{"compound": "the Σ59 (3 3 10)[1-10] symmetric tilt grain boundary in bcc Mo", "method": "r²SCAN", "remark": "this method missed its lab check", "grain boundary energy [J m-2]": 2.207, "V_exc per unit area [angstrom]": 0.29}
{"compound": "single Co adatom on Ru(0001) with 0.25 ML Al substituted into the top layer", "method": "GGA-PBEsol", "remark": "the added element's arrangement is assumed", "shortest distance to an Ru atom at the transition state of the lowest-barrier hop [angstrom]": 2.21, "saddle-point height over the outermost atom of the clean surface, lowest-energy hopping path [angstrom]": 1.56, "Bader partial charge at the lowest-barrier hop's transition state [e]": -0.25, "magnitude of the adatom's Hirshfeld magnetic moment (spin only) at the easiest hop's transition state [μ_B]": 1.68}
{"compound": "3C-SiC", "system": "Ag dopant on a C site (AgC), net charge +3 e", "method": "GGA-PBEsol", "remark": "from a small supercell, whose images affect the defect strongly", "onsite force constant Φii of the silver atom along any direction [eV/Å²]": 12.4}
{"compound": "amorphous SiO2 film surface with an areal OH density of 4.1/nm²", "system": "reaction [C4H10O2Si]H* + HfCl4 → [C4H10O2Si]HfCl3* + HCl at a full inhibitor layer of butyltrihydroxysilane (bound by Si(nBu)(OH)3 + H* → SiC4H11O2* + H2O; 2.8 per nm²), surface cell area 1.45 nm²", "method": "r2SCAN+rVV10", "remark": "not checked against measurements; one patch of a glass that a learned potential made; the slab has a lower form", "apparent activation energy relative to the separated reactants [eV]": -0.81, "activation barrier from the adsorbed state [eV]": 0.82, "adsorbed-product state energy with respect to the isolated reactants [eV]": -0.96, "ΔEr for non-interacting reactants going to non-interacting products [eV]": -0.58}
{"compound": "β-Si3N4", "system": "Ge dopant on a N site (GeN), most stable geometry for each charge state", "method": "DD-r2SCAN", "remark": "not checked against measurements", "lowest principal value of the elastic dipole tensor for q = +1, EF = E_VBM (positive = expansive) [eV]": 4.6, "median eigenvalue of Pij for q = +1 and EF = Ev (positive = lattice expansion) [eV]": 37.3, "P1 in the +1 charge state for EF = Ev (elastic dipole principal values ordered P1 ≥ P2 ≥ P3, positive for dilatation of the crystal) [eV]": 37.3}
{"compound": "gas-phase reaction Ag(Me-amd) + H2O → Ag(OH) + HMe-amd", "system": "Me-amd: N,N'-dimethylacetamidinato", "method": "CCSD(T)//PBE0-D3(BJ)", "remark": "not checked against measurements; the saddle lies below the separated products; the reactants first form a complex; the barrier from the reactants' complex may be much higher", "HTS − ΣH(separated reactants) at 298 K, one step [kJ mol⁻¹]": -61.1}
{"compound": "otherwise uncovered (110) surface of Al0.5Ga0.5As", "system": "reaction H* + H* → H2(g) (recombinative desorption) at two bonded surface atoms (Ga-H and As-H), 1.36 nm² supercell", "method": "transition-state theory on RPBE//r2SCAN+rVV10", "remark": "r2SCAN+rVV10 missed its lab check on barriers; a higher saddle may lie on the way; one random arrangement of the alloy", "log10(k/s⁻¹) at 400 °C": 4.1, "log10(k/s⁻¹) at 550 °C": 5.8, "log10(k/s⁻¹) at 700 °C": 6.9}
{"compound": "the reaction Al(Cp)* → Al* + (Cp)* on Al-terminated θ-CuAl2(001) precovered with 10.9 Al per nm²", "system": "1.46 nm² cell", "method": "optB88-vdW//rev-vdW-DF2", "remark": "the same calculation in rev-vdW-DF2 missed its lab check on clean surfaces' barriers; an adsorbed state may be short-lived", "reverse barrier height, Eb,rev, from products at infinite separation on the surface [eV]": 0.71}
{"compound": "pristine amorphous InGaZnO4 surface", "system": "etch step (*F)2(*O)2(*OH)Zn → the surface without it + ZnF2(g) (ZnF2 leaving; once the site has reacted with 2 HF), 1.16 nm² supercell", "method": "r2SCAN+rVV10", "remark": "one patch of a glass that a learned potential made; other bonds change too; the saddle covers only part of the step", "ZPE(TS) − ZPE(IS) [eV]": -0.03}
{"compound": "clean Ge(100)-p(2×2) with buckled dimers", "system": "SiH2Cl2 adsorbed, surface cell area 1.28 nm²", "method": "r2SCAN+rVV10", "shortest chlorine–germanium distance, from the molecule to the surface [angstrom]": 2.67, "maximum fractional increase in the molecule's Si-Cl bond length upon adsorption [%]": 4}
{"compound": "H/Si(110) surface, H-covered everywhere but the reaction site", "system": "reaction GeH3C4H9(g) → GeH2C4H9* + H* (dissociative adsorption) at two bonded surface atoms (bare Si and bare Si), 1.25 nm² supercell", "method": "rev-vdW-DF2//r2SCAN+rVV10", "remark": "r2SCAN+rVV10 missed its lab check on barriers; other bonds change too; the product isn't quite the equation's", "reverse barrier height Eb,rev [eV]": 0.99}
{"compound": "pair of neutral Ni and Zr atoms in vacuum", "system": "lowest electronic state found, head-on collision, vs. center-of-mass energy", "method": "scalar-relativistic CCSD(T)", "remark": "not checked against measurements", "minimum approach distance at an energy of 1 eV [angstrom]": 1.642, "minimum approach distance at an energy of 3 eV [angstrom]": 1.568, "minimum approach distance at an energy of 10 eV [angstrom]": 1.421, "minimum approach distance at an energy of 30 eV [angstrom]": 1.237, "minimum approach distance at an energy of 300 eV [angstrom]": 0.799, "minimum approach distance at an energy of 1000 eV [angstrom]": 0.600}
{"compound": "the gas-phase dissociation BBrI2 → BBrI + I", "method": "PBE0-D3(BJ)//ωB97X-D3(BJ)", "remark": "not checked against measurements", "0 K bond dissociation energy [eV]": 3.36}
{"compound": "the reaction Ti(CH3CH(CH3)O)3(CH3C(CH3)O)* → Ti(CH3CH(CH3)O)3* + CH3C(CH3)O* on Al-terminated γ-TiAl(110)", "method": "rev-vdW-DF2", "remark": "this method missed its lab check; the barrier may be too low, as DFT didn't follow the whole path", "activation barrier relative to the adsorbed reactant [eV]": 1.08}
{"compound": "polar orthorhombic (Pca21) HfO2", "system": "(001) film at +1% biaxial strain, uniform polarization reversal through the tetragonal structure", "method": "r2SCAN+rVV10", "transition-state cell volume normalized per cation site [Å³]": 33.68, "computed Eg (at the transition state) [eV]": 5.28}
{"compound": "SiHI2* → SiI2* + H* on the Si-terminated (10-11) surface of hexagonal MoSi2", "method": "rev-vdW-DF2", "remark": "this method missed its lab check; the surface itself rearranges; an adsorbate has partly split; the saddle has no imaginary mode on a rigid slab; the barrier may be too low, as DFT didn't follow the whole path", "activation barrier relative to the adsorbed reactant [eV]": 0.14}